First-principles data

Zn5STe4 (I-4m2) | MS1 | conduction-band effective mass: 0.11 mₑ